Calculated properties

orthorhombic TaOF₃ (space group Immm, orthorhombic)
functional: BSE on r2SCAN
linear dichroism of the O K edge: 5.21 Mb
depth of the O K edge's first peak under the conduction band by the Bethe-Salpeter equation: 0.8 eV

ThMgNi4 (space group F-43m)
functional: DFT (r2SCAN)
net magnetic moment: 0.00 μB per atom

tetragonal strontium rhenium oxide (Sr₂Re₂O₉) (space group P4/nmm, tetragonal)
functional: DFT (PBEsol)
formation energy: -2.23 eV per atom

Mg8TiSn7N16 (space group P1)
functional: hybrid DFT (HSE06)
calculated band gap: 2.38 eV

L-SbOF
functional: hybrid DFT (HSE06)
calculated band gap with spin-orbit coupling: 4.23 eV

cubic protactinium cobalt germanide (PaCoGe) (space group F4̄3m, cubic), temperature: 900, bands: hse06, carriers: holes, doping: 19
functional: derived from AMSET without the carriers' screening of phonons (r2SCAN's bands fitted to HSE06's, with spin-orbit coupling), and from the phonons' Boltzmann equation (r2SCAN)
peak figure of merit with holes at 900 K for the lattice scaled from 300 K: 2.04

Dy2Au2In (space group P4/mbm)
functional: DFT (r2SCAN)
formation energy: -0.93 eV per atom

trigonal sodium lithium manganese telluride (NaLiMnTe₂) (space group P3m1, trigonal)
functional: r2SCAN+rVV10
volume: 26.6 Å³ per atom

cubic BaSrZnMoO₆ (space group F4̄3m, cubic)
functional: DFT (PBEsol)
formation energy: -2.42 eV per atom

rhombohedral palladium hafnium sulfide (Pd₂HfS₆) (space group R3̄m, rhombohedral), start: r²SCAN, carriers: electrons
functional: G0W0 from r2SCAN, with spin-orbit coupling where it matters, averaged at 300 K, over all directions
mean electron mass by G0W0: 0.58 mₑ

rhombohedral magnesium gallium telluride (MgGa₂Te₄) (space group R3̄m, rhombohedral)
functional: HSE06+D3
net magnetic moment: 0.00 μB per atom

(110)-oriented monoclinic Sc₄Ga₄Ti₇GeNb₄Sb₄O₄₈ surface (space group Cm, monoclinic)
functional: DFT (r2SCAN)
surface energy: 1.09 J/m²